r2SCAN+rVV10 run on bare α-Al2O3(0001), etch step *Al + *OH + HCl(g) → *Al-Cl + H2O(g) (HCl turning OH into H2O; once the site has reacted with 1 HCl), 1.37 nm² cell finished: Bader atomic charge of the reacting oxygen atom in the transition-state structure = -1.48 e, Bader atomic charge of the reacting chlorine atom in the transition-state structure = -0.50 e, Bader atomic charge of the reacting hydrogen atom in the transition-state structure = 0.45 e